DFT results

revTPSS run on YAlSi2O7 in C2/m finished: calculated smallest direct gap = 4.941 eV
r2SCAN+rVV10 run on ordered Sn0.125Ge0.875Se in #8 finished: conduction-band effective mass = 0.24 m₀
PBEsol run on Li2I3 in R-3c finished: D(E) averaged from about 0.2 eV below to about 0.2 eV above E_F = 0.976 states/eV per atom
PBE+U run on Gd3Al3B2Si in P63/mmc finished: length of lattice vector a = 3.949 Å, c = 24.77 Å